Calculated properties

crystal & space group & method & remark & result \\
\hline
Ba₃Rh₂HfO₉ & P3̄m1, #164 & r2SCAN meta-GGA & may be too low, without LO-TO splitting & maximum phonon wavenumber 776 cm⁻¹ \\
sodalite-type Na₄Ga₃Ge₃O₁₂(BH₄) & - & r2SCAN meta-GGA & - & maximum phonon wavenumber 2392 cm⁻¹; maximum ω_LO(Γ) 2392 cm⁻¹; DOS-weighted average phonon frequency ω_av 510 cm⁻¹; equivalent Debye temperature for the first phonon frequency moment 978 K; largest gap in the phonon spectrum 1044 cm⁻¹; zero-point energy correction 94.8 meV atom⁻¹ \\
MnFeS2 & P-4m2 & r2SCAN+rVV10 & may be too low, without LO-TO splitting & maximum phonon wavenumber 346 cm⁻¹ \\
ZnBeTe₂ & Pmc2₁, #26 & r2SCAN+rVV10 & - & maximum phonon wavenumber 485 cm⁻¹; maximum ω_LO(Γ) 485 cm⁻¹; DOS-weighted average phonon frequency ω_av 201 cm⁻¹; equivalent Debye temperature for the first phonon frequency moment 386 K; largest gap in the phonon spectrum 193 cm⁻¹; zero-point energy correction 37.4 meV atom⁻¹ \\